Within PBEsol on HSE06 geometries, a vanadium-for-Si substitution adjacent to H at an interstitial site in 4H-CSi in P6<sub>3</sub>mc (4H polytype, charge +1, spin 1/2, on the quasi-cubic site of Si, about C1 symmetry, nucleus: Si with 4 C at 1.85 to 1.95 Å and 1 V at 2.62 Å, 2.62 Å from the atom with the most spin) (remark: the isotropic part lacks core polarization) is found to have an isotropic part of the ²⁹Si hyperfine tensor of -40.5 MHz and a b(²⁹Si) (A∥ = a + 2b) of -1.18 MHz.